First-principles data

Crystal & Space group & System & Method & Work function [eV] \\
\hline
barium scandium tantalum oxide (Ba₃Sc₂TaO₉) & P3̄m1 & (101̄0) slab, terminated by a half-occupied layer of O, with BaScO, 2 O and BaTaO beneath & r2SCAN & 5.5 \\
intermetallic YAuSn & P6₃mc & (0001) slab, Sn-terminated, with Au beneath & r2SCAN & 4.3 \\
Ag₂CuAsSe₄ & I4̄ & (001) slab, terminated by a half-occupied layer of Se, with AgAs beneath & r2SCAN+rVV10 & 5.8 \\
SrSc₃(BO₃)₄ & R32 & (112̄0) slab, O-terminated, with 2 O and Sc beneath & r2SCAN & 6.1 \\
cerium antimonide (CeSb₂) & Cmce & (111) slab, Sb-terminated, with Ce and Ce beneath & r2SCAN+rVV10 & 3.9 \\
intermetallic Ti₄Fe₅Al & P4/mmm & (001) slab, Al-terminated, with Fe beneath & r2SCAN & 3.2 \\
Sr3Al2Ge2 & Immm & (001) surface, ending in Sr over Ge & r2SCAN & 1.8 \\
Ti₈CN₄ & R3̄m & (101̄1) slab, terminated by a half-occupied layer of N, with 4 Ti beneath & r2SCAN & 4.8 \\